Crystal & Symmetry & Case & Theory & Remark & m$_{e}$* [m₀] & lab value \\
\hline
Na$_{2}$SnSeTe & P2$_{1}$/m & - & BLYP & - & 0.29 & - \\
C$_{2}$H$_{3}$As & Cmc2$_{1}$ & - & rVV10 & - & 1.25 & - \\
C$_{4}$OS$_{5}$ & Pc & - & HSE06+D3 & - & 1.47 & - \\
ordered SrSe$_{0.25}$Te$_{0.75}$ & Cmmm & +2.4% [100] uniaxial strain, lateral dimensions fixed & BLYP+D3 & doubtful & 0.34 & - \\
delafossite ScCuO2 & R-3m & +3% biaxial strain in the (0001) plane & r²SCAN-L & - & 0.76 & - \\
MgZn$_{4}$SeTe$_{4}$ & R3m & - & LDA & - & 0.10 & - \\
Rb$_{2}$Pt$_{4}$SeS$_{5}$ & Cm & - & r²SCAN & - & 0.47 & - \\
SiC (silicon carbide) & P3m1 & -1% axial strain in the [1$\bar{1}$00] direction & LDA & - & 0.35 & unstrained SiC (phase not stated): electron mass 0.6 m_e \\
ZrFe2Sn & Fm-3m & - & r²SCAN & doubtful: a missing or small moment may come from starting with too little spin, or none & 1.14 & - \\
Li$_{2}$MgSiS$_{4}$ & I$\bar{4}$ & biaxially strained by +1% in the (001) plane & r²SCAN & - & 0.49 & - \\
Ba$_{3}$SnHf$_{2}$O$_{9}$ & P4/mmm & at p = 1.5 GPa & r²SCAN & - & 0.45 & - \\
RbPbGeO3F & P-6m2 & - & GGA-PBEsol & doubtful & 0.86 & - \\